Simulation summary

| Compound | Method | Remark | 300 K Fermi level [eV] | EA − EV [eV] | Compensating charge density (log10 of the value in cm⁻³) | log10 of the solubility limit in cm⁻³ | Solute supersaturation Δμ [eV] |
|---|---|---|---|---|---|---|---|
| lithium-doped ZnO with a dopant concentration of 10^16.5 cm⁻³, annealed at 950 °C after growth at 1200 °C, an anion share of 0.85 and a hydrogen partial pressure of 10^0 bar | VASP (PBEsol with hybrid band edges) | hydrogen from H2 or its compound with the anion, whichever gives it the lower chemical potential | 0.424 | 0.400 | 16.04 | 21.18 | -1.17 |